First-principles data

crystal & symmetry & case & method & remark & principal ²⁷Al hyperfine value (smallest in size) [MHz] & principal ²⁷Al hyperfine value (middle in size) [MHz] & principal ²⁷Al hyperfine value (largest in size) [MHz] \\
\hline
AlN (aluminium nitride) & - & Zr-Hf pair (Zr(Al)–Hf(Al)), charge -1, spin 1/2, about Cs symmetry, nucleus: Al with 4 N at 1.88 to 1.90 Å, 5.41 Å from the atom with the most spin, mean of 2 alike & HSE & the isotropic part lacks core polarization & 7.46 & 7.49 & 8.94 \\
sapphire (aluminum(III) oxide) & - & F-C pair (F(O)–C(Al)), charge +1, spin 1/2, about C1 symmetry, nucleus: Al with 6 O at 1.76 to 2.17 Å, 3.14 Å from the atom with the most spin & HSE & the isotropic part lacks core polarization & 11.8 & 12.0 & 16.0 \\
HfZrO4 (hafnium zirconate) & Pc & Ti-Al pair (Ti(Hf)–Al(Zr)), polar orthorhombic phase, Hf and Zr in alternate (001) planes, charge -2, spin 1/2, about C1 symmetry, nucleus: Al with 6 O at 1.91 to 2.12 Å, part of the defect, 4.11 Å from the atom with the most spin & HSE & the isotropic part lacks core polarization & 0.00 & -0.06 & 0.86 \\